{"formula": "gas-phase reaction SnEtCl3 → SnCl3 + Et", "xc": "a collision-limit estimate on ωB97M-V//PBE0-D3(BJ)", "remark": "not checked against measurements", "log10 of an upper bound on the high-pressure rate constant in s⁻¹ (200 °C)": -10.4, "log10 of an upper bound on the high-pressure rate constant in s⁻¹ (300 °C)": -5.1, "log10 of an upper bound on the high-pressure rate constant in s⁻¹ (400 °C)": -1.5}
{"formula": "amorphous InGaZnO₄ (a-InGaZnO₄)", "case": "In atom (with a share of the trapped electrons; neighbours O at 2.03, 2.13, 2.44 and 2.56 Å; nearest metal In at 2.98 Å; 3.06 Å from the defect) at interstitial H (charge -1; as a hydroxyl; nearest metals Zn at 2.4 Å, Zn at 2.4 Å, Zn at 2.4 Å, Zn at 2.9 Å and Zn at 3.0 Å)", "xc": "r2SCAN ΔSCF", "remark": "not checked against measurements; a learned potential made the glass; metals trap two of the electrons, and in HSE06 such forms are almost never as stable as charge +1; includes a lasting rearrangement of the glass; without the cell's charged background, about 0.2 eV higher per unit of positive charge", "core-level In 3d binding-energy shift (relative to its element's mean in the defect-free film) [eV]": -0.63}